First-principles data

| Formula | Symmetry | Functional | Magnetic moment per atom [Bohr magnetons per atom] |
|---|---|---|---|
| monoclinic LiCaGaN2 | P21/c, monoclinic | r²SCANh | 0.00 |
| ScFe10Si2 | C2/m | r2SCAN | 1.81 |
| Gd2O2Se | P-3m1 | r2SCAN | 0.00 |
| rhombohedral BiSb2Te4 | R-3m, rhombohedral | optB86b-vdW | 0.00 |
| double perovskite Ca3WO6 | - | r²SCAN+rVV10 | 0.00 |
| ThSc2Mg | P4/mmm | r2SCAN | 0.00 |
| tetragonal BaGa3Sn | I4mm, tetragonal | r²SCAN+rVV10 | 0.00 |
| rhombohedral MgZnTeSe | R3m, rhombohedral | r²SCAN+rVV10 | 0.00 |
| tetragonal RbLiSe | P4/nmm, tetragonal | r²SCAN+rVV10 | 0.00 |
| rhombohedral Na2ZnIn3 | R-3m, rhombohedral | r2SCAN | 0.00 |
| trigonal Sb3Se2S | P-3m1, trigonal | vdW-DF-cx | 0.00 |
| tetragonal ZnIn5 | I4/mcm, tetragonal | r2SCAN | 0.00 |